crystal & system & theory & remark & result \\
\hline
methylated amorphous SiO$_{2}$ with 2.8 × 10¹⁴ Si-CH$_{3}$/cm² and 1.4 × 10¹⁴ OH/cm² (SiOCH model) & reaction [C2H3O2]* + MoO2Cl2 → Cl* + [C2H3O2]MoO2Cl at a full inhibitor layer of acetic acid (bound by AcOH + OH* → C2H3O2* + H2O; 0.7 per nm²), at a gas pressure of 10 Pa, in a 1.45 nm² simulation cell & transition-state theory on r2SCAN+rVV10 & not checked against measurements; an unconfirmed saddle; one patch of a glass that a learned potential made; the slab may have a lower form; with estimated vibrations & log10(ν / s⁻¹) of the reaction out of the adsorbed state at 400 °C 12.5; log10 of the first-order rate constant for reaction of the adsorbed species, in s⁻¹, at 400 °C 2.5 \\
bare (0001) face of ruthenium & reaction Ru(tmm)(CO)3 → Ru(tmm)(CO)2* + CO* (Ru(tmm)(CO)3 = tricarbonyl(trimethylenemethane)ruthenium), at a gas pressure of 10 Pa, in a 1.01 nm² simulation cell & transition-state theory on r2SCAN+rVV10 & this method missed its lab check on sticking probabilities; an unconfirmed saddle; the adsorbed molecule has a nearly broken bond; with estimated vibrations & log10(ν / s⁻¹) of the reaction out of the adsorbed state at 250 °C 13.8; log10 of the first-order rate constant for reaction of the adsorbed species, in s⁻¹, at 250 °C 10.2 \\